DFT-r2SCAN predicts that Ca2O4Zr [Pbca] (temperature: 300) has a lattice thermal conductivity in its best direction at 300 K by the Boltzmann equation in r2SCAN of 5.11 W/(m K), a mean lattice thermal conductivity with one isotope of each element at 300 K by the Boltzmann equation in r2SCAN of 4.72 W/(m K), a share of the heat-carrying phonons' scattering that is by four-phonon collisions at 300 K by the Boltzmann equation in r2SCAN of 8.8 %, a free path beyond which half of the heat is carried at 300 K by the Boltzmann equation in r2SCAN of 24.1 nm, a lattice thermal conductivity along a at 300 K by the Boltzmann equation in r2SCAN of 5.11 W/(m K) and a lattice thermal conductivity along b at 300 K by the Boltzmann equation in r2SCAN of 4.40 W/(m K).